First-principles data

[G0W0@ωB97X-D3(BJ)//ωB97X-D3(BJ)] gaseous Zn(acac)2, name: bis(acetylacetonato)zinc (remark: not checked against measurements): binding energy of occupied level 20, counted from the highest, with levels of like energy grouped = 16.5 eV, binding energy of occupied level 21, counted from the highest, with levels of like energy grouped = 17.2 eV, binding energy of occupied level 22, counted from the highest, with levels of like energy grouped = 17.9 eV, binding energy of occupied level 23, counted from the highest, with levels of like energy grouped = 18.0 eV, binding energy of occupied level 24, counted from the highest, with levels of like energy grouped = 19.3 eV, binding energy of occupied level 25, counted from the highest, with levels of like energy grouped = 22.5 eV